Computed values

Compound  Symmetry  System  Functional  Remark  νH  Longitudinal acoustic velocity (polycrystalline average) [km/s]  Transverse elastic wave velocity in the polycrystal [km/s]  Debye temperature from elastic constants [K]
Cs₂MnI₆  Fm-3m, no. 225  -  GGA-PBEsol  -  0.304  1.915  1.017  99.83
Cr3NiN  P-4m2  -  SevenNet-l3i5 (machine-learned potential)  doubtful  0.414  8.059  3.080  473.5
Fe2Co3PtNi2  Cmmm  -  GGA-PBEsol  -  0.297  5.865  3.152  467.2
CaBi2O4  Fd-3m  -  GGA-PBEsol  -  0.364  4.528  2.093  271.4
ErNiAs  F-43m, no. 216  -  r2SCAN meta-GGA  -  0.285  4.494  2.463  311.6
ScIr₂Al  Fm-3m, no. 225  at the lattice parameters of ScIr₂Cd  DFT-LDA  -  0.255  4.624  2.651  349.4
Ti₂MoGe₂  P4/mbm, no. 127  -  GGA-PBEsol  -  0.275  6.318  3.520  470.6
CaTlO₃  Pm-3m, no. 221  -  r2SCAN meta-GGA  -  0.334  5.257  2.624  357.9
elpasolite Cs₂KInF₆  Fm-3m, no. 225  -  r2SCAN meta-GGA  -  0.291  3.727  2.025  248.3
RhPd₇  Fm-3m, no. 225  -  r2SCAN meta-GGA  -  0.373  4.790  2.156  294.3
LiZrRhPb  F-43m, no. 216  -  HSE06 hybrid DFT  -  0.293  4.632  2.507  323.3
vacancy-ordered double perovskite Cs2SnCl6  Fm-3m  -  GGA-PBEsol  -  0.268  2.360  1.330  140.8